First-principles data

When the reactant complex of the gas-phase abstraction ScCp2Cl + H → ScCp2 + HCl (doublet state) is calculated with ωB97X-D3(BJ), the Sc-Cl distance (bond that the reaction breaks) is 2.45 Å, the Sc-Cl Mayer bond order (bond that the reaction breaks) is 0.79, the H-Cl distance (bond that the reaction forms) is 1.95 Å and the H-Cl Mayer bond order (bond that the reaction forms) is 0.24. We ran r2SCAN molecular dynamics on the recoil ejection of H from the surface of hydrogen-terminated silicon (111) surface (one H per topmost atom) after uptake of 5.2 HCl per square nanometer (H coordinated to 1 Si of the surface and sitting 2.27 Å below the top atom, one run after a 4.203 eV kick straight out along the normal, lateral cell area 1.15 nm², 0 K) and found that its force pulling the H back (at 39.58 fs) is -0.06 eV/Å and its force pulling the H back (at 48.86 fs) is 0.00 eV/Å. When a dangling bond of Ge3≡Ge• type near the Ge(001)/HfO$_{2}$ interface (0.6 Å into the Ge from interface 1, the upper (001) face of Ge against HfO2, total charge 0, reaction: Ge-H → bare Ge + H in a nearby bond) is calculated with HISS (remark: one path at one site in one model; a route with other bond changes is lower; the bonds that change differ from those named; not checked against measurements), the forward barrier is 2.28 eV and the reverse barrier is 0.87 eV. When a Zn atom (bonded to 4 O; 3.51 Å from the defect) at interstitial H (charge -1; as H on metal; nearest metals Ga at 1.5 Å, Ga at 3.3 Å, Zn at 3.3 Å, Ga at 3.3 Å and Ga at 3.4 Å) in amorphous GaZnO_x (Ga/Zn = 2/1) is calculated with r²SCAN (remark: such values missed their lab check; a learned potential made the glass; usually not the lowest form at this charge; includes a lasting rearrangement of the glass), the quadrupole coupling C_Q of ⁶⁷Zn is 30.7 MHz and the field-gradient asymmetry η is 0.34. When the gas-phase reaction MoO2(acac)2 + SiH3NHSiH3 → MoO2(N(SiH3)2)(acac) + Hacac (second reactant: a molecular model of an imide bridge; surface modeled: silicon nitride; Hacac: acetylacetone (enol), acac: acetylacetonate) is calculated with ωB97X-D3(BJ) (ωB97X-V for some structures), the activation entropy at 298 K and 1 bar (from separated reactants, singlet path) is -197.4 J/(mol K) and the zero-point contribution to the activation enthalpy (from separated reactants, singlet path) is -7.0 kJ/mol. We ran LDA + Kubo-Greenwood on PBEsol geometries on Cl randomly substituted for Al in Al$_{2}$Cu (space group I4/mcm) (11.9 defects per 100 lattice sites, i.e. 18% of the Al sublattice, static lattice, directionally averaged) (remark: the lattice partly rebuilt itself on relaxing; a cell changed shape, which a film might not allow) and found that its residual resistivity is 112 μΩ cm and its residual resistivity per defect concentration is 9.4 μΩ cm per % of sites. We ran HSE06-D3//r2SCAN+rVV10 on HNMe2 adsorbed on bare tetragonal SrTiO3(001), SrO-ended (associative (non-dissociative) adsorption at 0.83 nm⁻²) (remark: the real surface's reconstruction is left out) and found that its adsorption energy (negative if bound) is -1.00 eV. We ran PBE0-D3(BJ)/SMD//B3LYP-D4 on the Si-Si bond of the silicon cluster model SiH$_{3}$-SiH$_{3}$ undergoing oxidation by HO$_{2}$⁻ in aqueous solution (2 extra explicit H2O, [etchant] = 1 M, multistep oxidation pathway) (remark: this method missed its lab check) and found that its Gibbs energy barrier at 25 °C (largest rise from the reactants or any minimum reached first) is 50.1 kJ/mol and its log10 of the Eyring rate per bond in s⁻¹ (25 °C, 1 mol/L of etchant) is 4.0. When Pd migration by the vacancy mechanism in WC (space group P-6m2) (on W's site, paired with a vacancy of W) is calculated with RPBE on r2SCAN geometries (remark: not checked against measurements), the solute-vacancy binding energy (positive if they attract) is 0.87 eV. We ran r²SCAN on interstitially incorporated Ta in amorphous Ir$_{45}$Ta$_{55}$ (geometry-optimized from the largest cavities, site average) (remark: a learned potential made the glass) and found that its Bader charge of Ta (at the easiest hop's saddle) is 0.83 e, its Bader volume of Ta (at the easiest hop's saddle) is 15.1 Å³, its magnetic moment of Ta (at the easiest hop's saddle) is 0 μB and its distance from Ta to its nearest atom (at the easiest hop's saddle) is 2.52 Å. We ran r2SCAN ΔSCF on r2SCAN+rVV10 geometries on an N atom (bonded to 2 C and Hf, and to La of the surface; one of 3 alike) of intact adsorbed HfCp(NMe2)3 on hexagonal La$_{2}$O$_{3}$ with a bare (0001) surface (θ = 0.83 nm⁻²) (remark: its lab check passed, but had no case like this; a little less sure, as it converged slowly) and found that its core-level N 1s binding energy (from the vacuum level of the adsorbate-free surface, calibrated to one measured line) is 402.45 eV. We ran r²SCAN on an O atom (bonded to 2 In and 2 Zn; 3.53 Å from the defect) at interstitial H (charge -1; as a hydroxyl; nearest metals In at 2.2 Å, In at 2.5 Å, Zn at 2.5 Å, In at 2.9 Å and Zn at 3.2 Å) in amorphous InZnO_x (In/Zn = 2/1) (remark: not checked against measurements; a learned potential made the glass; it may ionize in a larger cell; metals trap two of the electrons, and in HSE06 such forms are almost never as stable as charge +1; without the cell's charged background, about 0.2 eV higher per unit of positive charge; with the core hole its sign may differ) and found that its initial-state O 1s binding-energy shift (relative to its element's mean in the defect-free film) is -0.19 eV and its initial-state O 1s binding-energy shift (relative to the same atom without the defect) is -0.02 eV. We ran LAK on r2SCAN+rVV10 geometries on 2H-WSe2 (P63/mmc) with Br on 2.08% of the Se sites (6.7×10²⁰ cm⁻³) (bulk layered crystal, periodic array of neutral dopants, at the undoped r2SCAN+rVV10 lattice, no spin-orbit coupling) (remark: not checked against measurements) and found that its share of the conduction band edge on Br is 1.7 % and its spin splitting of the conduction band edge (minority minus majority) is 0.013 eV. When a Sr–F defect pair (Sr$_\text{Hf}$–F$_\text{O}$) in ordered Hf$_{0.5}$Zr$_{0.5}$O$_{2}$ (space group Pc) (polar o-phase, (001) planes stacked Hf/Zr/Hf/Zr, q = 0, spin state S = 1/2, O site with a first shell of 2 Hf + 1 Zr at d$_{avg}$ = 2.11 Å, local symmetry ~C1) is calculated with DD-PBE0 on HSE06 geometries (remark: this charge is never the stable one; the defect's images may have set the spin's place), the net spin on all the F atoms is 0.00 electrons, the net spin on all the Hf atoms is -0.03 electrons, the net spin on all the O atoms is 1.03 electrons, the net spin on all the Sr atoms is 0.01 electrons and the net spin on all the Zr atoms is -0.01 electrons. When an O atom (bonded to 2 Ga and 1 Zn; 3.46 Å from the defect) at an O vacancy holding one H (charge +1; as H on metal; the missing O was bonded to 1 In, 2 Ga and 1 Zn; nearest metals Ga at 1.9 Å, In at 2.4 Å, Zn at 2.5 Å, Ga at 2.6 Å and Ga at 3.5 Å) in amorphous In-Ga-Zn oxide (In:Ga:Zn = 3:2:1) is calculated with LAK on r2SCAN geometries (remark: such values missed their lab check; a learned potential made the glass), the quadrupole coupling C_Q of ¹⁷O is 3.89 MHz. We ran HSE06//r2SCAN+rVV10 on F-for-H exchanged 4H-SiC(000-1) (9.2 per nm²) starting from one H on every top C (0.98 nm² surface cell) (remark: a rebuilt layer, which a real surface needn't reach; on the hexagonally stacked one of this polytype's two terraces; r2SCAN+rVV10 missed its lab check on level shifts; this coverage is unstable against its neighbours, or a lower structure was missed) and found that its shift of the vacuum level from the unmodified surface (against the potential deep in the slab) is 3.86 eV.